Simulation summary

Q: What does harmonic transition-state theory on optB88-vdW//rev-vdW-DF2 give for the reaction O2* → 2 O* on Ru(0001) precovered with 1.3 (Cp) per nm² (1.59 nm² cell) (remark: the same calculation in rev-vdW-DF2 missed its lab check on clean surfaces' barriers; any barrier to entering the layer is left out)?
A: The log10 of the reactive sticking coefficient at 300 °C, neglecting site blocking by the layer is 0.0.

Q: What does harmonic transition-state theory on optB88-vdW//rev-vdW-DF2 give for SiH2Cl2* → SiHCl2* + H* on Si-terminated C54-TiSi2(111) with 10.3 Cl/nm² preadsorbed (1.36 nm² cell) (remark: the same calculation in rev-vdW-DF2 missed its lab check on clean surfaces' barriers; the layer has a lower arrangement that the search missed; the surface itself rearranges; counts from the reactant's rearranged layer; the top may be too high, as its layer is in a higher form than the reactant's; may include a further rebuilding of the surface)?
A: The log10 of the reactive sticking coefficient at 300 °C, neglecting site blocking by the layer is -14.0.

Q: What does harmonic transition-state theory on optB88-vdW//rev-vdW-DF2 give for the reaction Rh(acac)(cod)* → Rh(cod)* + acac* on Rh(111) precovered with 10.2 H per nm² (1.57 nm² cell, acac: acetylacetonate, cod: 1,5-cyclooctadiene) (remark: the same calculation in rev-vdW-DF2 missed its lab check on clean surfaces' barriers; any barrier to entering the layer is left out; DFT didn't follow the whole path; may be too fast, as any rise to the separated fragments isn't counted)?
A: The log10 of the reactive sticking coefficient at 300 °C, neglecting site blocking by the layer is 0.0.

Q: What does harmonic transition-state theory on optB88-vdW//rev-vdW-DF2 give for the reaction CO2* → CO* + O* on Si-terminated CoSi2(111) precovered with 3.6 CO per nm² (1.12 nm² cell) (remark: the same calculation in rev-vdW-DF2 missed its lab check on clean surfaces' barriers; any barrier to entering the layer is left out)?
A: The log10 of the reactive sticking coefficient at 300 °C, neglecting site blocking by the layer is -2.0.

Q: What does harmonic transition-state theory on r2SCAN+rVV10//rev-vdW-DF2 give for the reaction Mo(CH2CHCH2)Cp(CO)2* → Mo(CH2CHCH2)Cp(CO)* + CO* on Mo(110) precovered with 4.6 H per nm² (1.75 nm² cell) (remark: the same calculation in rev-vdW-DF2 missed its lab check on clean surfaces' barriers; may be too fast, as any rise to the separated fragments isn't counted)?
A: The log10 of the reactive sticking coefficient at 300 °C, neglecting site blocking by the layer is 0.0.

Task: estimate the harmonic transition-state theory on RPBE//rev-vdW-DF2 result for SiBr2Cl2* → SiBr2Cl* + Cl* on the Si-terminated (10-11) surface of hexagonal MoSi2.
Answer: log₁₀ of the surface reaction probability per collision from the gas phase at 300 °C -16.2

Q: What does harmonic transition-state theory on optB88-vdW//rev-vdW-DF2 give for the bond-breaking step that turns adsorbed AlFI2 into adsorbed AlFI plus iodine adatom on Al/Rh-terminated RhAl(110) (remark: the same calculation in rev-vdW-DF2 missed its lab check on barriers)?
A: The log₁₀ of the surface reaction probability per collision from the gas phase at 300 °C is 0.0.

Q: What does harmonic transition-state theory on rev-vdW-DF2 give for the reaction Ni(acac)2* → Ni(CH3C(O)CC(CH3)O)(acac)* + H* on Al/Ni-terminated NiAl(110) precovered with 21.9 Ni per nm² (1.64 nm² cell, acac: acetylacetonate) (remark: this method missed its lab check on clean surfaces' barriers; the surface itself rearranges; the program warned about an electronic state; may be too fast, as any rise to the separated fragments isn't counted)?
A: The log₁₀ of the surface reaction probability per collision from the gas phase at 300 °C is 0.0.

Q: What does harmonic transition-state theory on optB88-vdW//rev-vdW-DF2 give for the reaction Ru(acac)2(CO)2* → Ru(CH3C(O)CC(CH3)O)(acac)(CO)2* + H* on Al-terminated RuAl(100) precovered with 1.9 acac per nm² (1.61 nm² cell, acac: acetylacetonate) (remark: the same calculation in rev-vdW-DF2 missed its lab check on clean surfaces' barriers; the barrier may be too high, as the path starts above the reactants' lowest state; any barrier to entering the layer is left out; may be too fast, as any rise to the separated fragments isn't counted)?
A: The log10 of the reactive sticking coefficient at 300 °C, neglecting site blocking by the layer is 0.0.

Q: What does harmonic transition-state theory on RPBE//rev-vdW-DF2 give for the reaction HI* → H* + I* on Al-terminated θ-CuAl2(001) precovered with 10.9 F per nm² (1.46 nm² cell) (remark: the layer has a lower arrangement that the search missed; the surface itself rearranges; counts from the reactant's rearranged layer; the top may be too high, as its layer is in a higher form than the reactant's; the search may have missed a lower arrangement of the layer; may include a further rebuilding of the surface; any barrier to entering the layer is left out; only an estimate, as no saddle converged)?
A: The log10 of the reactive sticking coefficient at 300 °C, neglecting site blocking by the layer is -7.4.

Task: estimate the harmonic transition-state theory on optB88-vdW//rev-vdW-DF2 result for the reaction Ir(EtCp)(cod)* → Ir(EtCp)* + cod* on Ir(111) precovered with 7.4 O per nm² (1.61 nm² cell, cod: 1,5-cyclooctadiene) (remark: the same calculation in rev-vdW-DF2 missed its lab check on clean surfaces' barriers; DFT didn't follow the whole path; may be too fast, as any rise to the separated fragments isn't counted).
Answer: log10 of the reactive sticking coefficient at 300 °C, neglecting site blocking by the layer -5.5

Q: What does harmonic transition-state theory on RPBE//rev-vdW-DF2 give for Al(CH3)3* → Al(CH3)2* + CH3* on Al/Sc-terminated Al3Sc(111) with 10.3 Sc/nm² preadsorbed (1.16 nm² cell) (remark: the barrier may be too high, as the path starts above the reactants' lowest state; may be too fast, as any rise to the separated fragments isn't counted)?
A: The log₁₀ of the surface reaction probability per collision from the gas phase at 300 °C is 0.0.